Simulation summary

Task: estimate the SG4 result for CaZnGe [P6₃mc, hexagonal] (at 0.5 GPa).
Answer: mean atomic volume 19.9 Å³/atom